trigonal BaLaAu2Zn2 [P-3m1, No. 164] by PBEsol → c33 59.37 GPa, c44 17.62 GPa, unscreened plasma energy averaged over polarisation directions 4.140 eV, Drude ħω_p (ab-plane component) 4.699 eV, intraband plasma frequency ωp (E ∥ c) 2.694 eV, product of resistivity and electron mean free path, averaged over directions 16.82 10⁻¹⁶ Ω m²